Computed values

We ran r2SCAN+rVV10 on a Te-on-Ir substitution in strontium iridium oxide (Sr₄IrO₆) [R3̄c, No. 167] (substituted fraction x = 1/4) and found that its M_tot per cell is 1 μB and its largest local magnetic moment (spin contribution) is 0.306 μB.

We ran DFT-PBEsol on Al₆P₅Sb [C2, No. 5] and found that its aggregate shear-wave velocity VS is 3.881 km/s and its Debye characteristic temperature from elastic data is 461.3 K.

We ran DFT-r2SCAN on a (101̄0)-oriented film of Zr₃C₂N (~8 Å slab cut parallel to {211} of the cubic parent structure, with B occupying the outermost C sites) and found that its density of states within about 0.2 eV of the Fermi energy is 0.510 states/eV per atom.

We ran HSE03 on an intermetallic RuRh₂Pt₆(010) slab [C2/m, No. 12] (7.7 Å thick) and found that its theoretical bandgap energy is 0.00 eV.

When Cu substituting for Au (site 2 of 2) in ScRhAu2 [I-4m2] (1 in 16) is calculated with vdW-DF3-opt2 (remark: doubtful: it includes the strain energy of another functional's geometry), the ΔE_sub is 0.52 eV.

We ran DFT-PBEsol on half-Heusler LiMgBi and found that its Voigt–Reuss–Hill shear modulus is 22.64 GPa, its Hill-averaged Young's modulus is 55.58 GPa, its elastic stiffness constant C11 is 58.42 GPa, its elastic stiffness constant C12 is 21.82 GPa, its elastic stiffness constant C44 is 26.10 GPa and its Poisson's ratio νH in the Hill approximation is 0.228.

When a Sb-on-Mg substitution in Mg₄P₆N₁₂S [I4̄3m, No. 217] (substituted fraction x = 1/8) is calculated with DFT-r2SCAN, the M_tot per cell is 1 μB and the largest local magnetic moment (spin contribution) is 0.282 μB.

We ran r2SCAN+D3(BJ)-ATM on Sr6N2OF3 [C2/m] and found that its density of states within about 0.4 eV of the Fermi energy is 0.256 states/eV per atom.